DFT results

We ran HSE06 on GeSc2Te4 (R-3m, no. 166) and found that its calculated band gap is 1.27 eV.